First-principles data

crystal & symmetry & theory & result \\
\hline
In3Al2P3Sb2 & R3m & r2SCAN & calculated density 4.502 g/cm³; average distance from each atom to its closest neighbor 2.539 Å; lattice parameter a 4.239 Å; lattice constant c 52.25 Å; ⟨d⟩ from the Sb site to its 4 NNs 2.692 Å \\
As1 Rb1 Te2 & R3m & PBEsol & calculated density 5.258 g/cm³; average distance from each atom to its closest neighbor 3.080 Å; lattice parameter a 4.241 Å; lattice constant c 25.28 Å; ⟨d⟩ from the Rb site to its 6 NNs 3.611 Å \\
ordered LiGa$_{0.5}$Al$_{0.5}$Se$_{2}$ & I$\bar{4}$2m & r2SCAN & calculated density 3.857 g/cm³; average distance from each atom to its closest neighbor 2.437 Å; lattice parameter a 5.512 Å; lattice constant c 12.09 Å; ⟨d⟩ from the Li site to its 4 NNs 2.515 Å \\
Mo2 Re1 S3 Se2 Te1 & Cm & r2SCAN+D3(BJ) & calculated density 6.997 g/cm³; average distance from each atom to its closest neighbor 2.448 Å; lattice parameter a 16.90 Å; unit-cell parameter b 3.305 Å; lattice constant c 6.727 Å; angle between the a and c axes of the conventional cell 106.3 deg \\
RbLiMg3O4 & Cm & HSE06 & calculated density 3.337 g/cm³; average distance from each atom to its closest neighbor 2.059 Å; lattice parameter a 11.42 Å; unit-cell parameter b 3.439 Å; lattice constant c 8.033 Å; angle between the a and c axes of the conventional cell 133.6 deg \\
Y7ScO4 & C2 & r2SCAN & calculated density 5.163 g/cm³; average distance from each atom to its closest neighbor 2.323 Å; lattice parameter a 6.662 Å; unit-cell parameter b 10.62 Å; lattice constant c 6.656 Å; angle between the a and c axes of the conventional cell 92.02 deg \\
CaPd3Au2 & P6/mmm & r2SCAN & calculated density 11.01 g/cm³; average distance from each atom to its closest neighbor 2.780 Å; lattice parameter a 5.388 Å; lattice constant c 4.520 Å; ⟨d⟩ from the Ca site to its 18 NNs 3.381 Å \\
LaAu2Cd & Fm-3m & PBEsol & calculated density 12.01 g/cm³; average distance from each atom to its closest neighbor 3.072 Å; lattice parameter a 7.094 Å; ⟨d⟩ from the La site to its 8 NNs 3.072 Å \\